## LiGaBr4 [Cmmm]
SevenNet-0+D3(BJ) (machine-learned potential) results
lowest optical phonon at the zone centre (negative if imaginary): -112.2 cm⁻¹

## cubic Ba<sub>3</sub>GeTe<sub>4</sub> [Pm-3m]
RPBE results
lowest optical phonon at the zone centre (negative if imaginary): -136.8 cm⁻¹

## rhombohedral RbLuAsI [R3m], at a pressure of 2 GPa
DFT (PBEsol) results
lowest optical phonon at the zone centre (negative if imaginary): 67.33 cm⁻¹
mean electronic relative permittivity: 6.647
long-wavelength refractive index (mean over directions): 2.578

## half-Heusler ZrPdSn, under biaxial strain of +1.5% in the (111) plane, other dimensions fixed
DFT (PBE) results
lowest optical phonon at the zone centre (negative if imaginary): 157.4 cm⁻¹

## cubic KCdF3 [Pm-3m]
PBE+D4 results
lowest optical phonon at the zone centre (negative if imaginary): -29.82 cm⁻¹
mean electronic relative permittivity: 2.292
long-wavelength refractive index (mean over directions): 1.514
birefringence (extraordinary less ordinary index): 0.000
lab value: KCdF3 (Pnma): refractive index = 1.46 (at 589 nm)

## orthorhombic SnGe [Pmma]
r2SCAN meta-GGA results
lowest optical phonon at the zone centre (negative if imaginary): 53.37 cm⁻¹

## trigonal SnSi<sub>5</sub> [P3m1], +0.5% (0001) biaxial strain
PET-MAD-S 1.6 (machine-learned potential) results
lowest optical phonon at the zone centre (negative if imaginary): 69.13 cm⁻¹

## orthorhombic Ti<sub>3</sub>Ni<sub>2</sub>Al<sub>4</sub> [C222]
EAM (force field) results
remark: doubtful: it relaxed to a cell whose proportions differ from the given one's by over 8%
lowest optical phonon at the zone centre (negative if imaginary): -59.75 cm⁻¹

## hexagonal LuRh<sub>3</sub>B<sub>2</sub> [P6/mmm]
DFT (PBEsol) results
lowest optical phonon at the zone centre (negative if imaginary): 70.02 cm⁻¹

## trigonal HgZnS<sub>2</sub> [P3m1], under biaxial strain of -3.6% in the (0001) plane, other dimensions fixed
Stillinger-Weber (force field) results
lowest optical phonon at the zone centre (negative if imaginary): 85.73 cm⁻¹

## molybdenum disulfide, 2D form, biaxial strain ε<sub>∥</sub> = +2%
REBO (force field) results
lowest optical phonon at the zone centre (negative if imaginary): 280.9 cm⁻¹

## tantalum disulfide, 2D form, biaxial strain ε<sub>∥</sub> = +1.5%
PET-MAD-S 1.6 (machine-learned potential) results
lowest optical phonon at the zone centre (negative if imaginary): 212.2 cm⁻¹

## trigonal Cu<sub>2</sub>ClI [P3m1]
DFT (PBEsol) results
lowest optical phonon at the zone centre (negative if imaginary): 27.74 cm⁻¹

## cubic cesium strontium fluoride [Pm-3m], with the lattice vectors of CsHgF<sub>3</sub>
DFT (PBE) results
lowest optical phonon at the zone centre (negative if imaginary): 33.08 cm⁻¹
mean electronic relative permittivity: 2.300
long-wavelength refractive index (mean over directions): 1.516
birefringence (extraordinary less ordinary index): 0.000

## rhombohedral YAlN<sub>2</sub> [R3m]
PET-OMat-S (machine-learned potential) results
lowest optical phonon at the zone centre (negative if imaginary): 149.2 cm⁻¹

## tetragonal InAl<sub>2</sub>AsSb<sub>2</sub> [I-4m2]
PET-MAD-S 1.6 (machine-learned potential) results
lowest optical phonon at the zone centre (negative if imaginary): 46.33 cm⁻¹

## hexagonal Ge<sub>3</sub>Si [P6<sub>3</sub>mc]
PET-OMat-S (machine-learned potential) results
lowest optical phonon at the zone centre (negative if imaginary): 52.87 cm⁻¹

## rhombohedral BaCaF<sub>4</sub> [R-3m]
DFT (PBEsol) results
lowest optical phonon at the zone centre (negative if imaginary): 93.31 cm⁻¹
mean electronic relative permittivity: 2.388
long-wavelength refractive index (mean over directions): 1.545
birefringence (extraordinary less ordinary index): 0.010

## orthorhombic Hf<sub>3</sub>WO<sub>8</sub> [C222]
PET-OMat-S (machine-learned potential) results
lowest optical phonon at the zone centre (negative if imaginary): 106.8 cm⁻¹

## hexagonal gallium nitride [P-6m2]
optB88-vdW results
lowest optical phonon at the zone centre (negative if imaginary): -82.09 cm⁻¹

## hexagonal Ga<sub>2</sub>TeSe [P6<sub>3</sub>mc]
PET-MAD-S 1.6+D3(BJ) (machine-learned potential) results
lowest optical phonon at the zone centre (negative if imaginary): 17.93 cm⁻¹

## wurtzite ZnO [P63mc], -0.8% biaxial strain in the (0001) plane
DFT (PBE) results
lowest optical phonon at the zone centre (negative if imaginary): 90.65 cm⁻¹

## monoclinic TaNb<sub>5</sub> [P2/m]
PET-MAD-S 1.6 (machine-learned potential) results
lowest optical phonon at the zone centre (negative if imaginary): 64.46 cm⁻¹

## NbMo2 [P-3m1]
DFT (PBEsol) results
lowest optical phonon at the zone centre (negative if imaginary): 203.9 cm⁻¹

## CuPt-ordered GaAlAs2 [R3m], +1.5% uniaxial strain along [0001]
r2SCAN meta-GGA results
lowest optical phonon at the zone centre (negative if imaginary): 72.03 cm⁻¹

## trigonal InGaAs<sub>2</sub> [P3m1], +1.6% (0001) biaxial strain
r2SCAN meta-GGA results
lowest optical phonon at the zone centre (negative if imaginary): 38.63 cm⁻¹

## orthorhombic Ga<sub>2</sub>AlNP<sub>2</sub> [Imm2], at a pressure of 20 GPa
DFT (PBE) results
lowest optical phonon at the zone centre (negative if imaginary): 62.17 cm⁻¹

## tetragonal Pb<sub>2</sub>ZrHfO<sub>6</sub> [I4mm]
SevenNet-l3i5 (machine-learned potential) results
lowest optical phonon at the zone centre (negative if imaginary): -50.47 cm⁻¹

## Cd2SeTe [P-4m2]
WC results
lowest optical phonon at the zone centre (negative if imaginary): 36.19 cm⁻¹

## delta′-niobium nitride [P6<sub>3</sub>/mmc]
rVV10 results
lowest optical phonon at the zone centre (negative if imaginary): 164.8 cm⁻¹

## rhombohedral LiAlSn<sub>2</sub>O<sub>6</sub> [R3]
DFT (PBEsol) results
lowest optical phonon at the zone centre (negative if imaginary): 151.1 cm⁻¹

## rhombohedral Al<sub>2</sub>SbAs [R3m]
DFT (PBE) results
lowest optical phonon at the zone centre (negative if imaginary): 59.81 cm⁻¹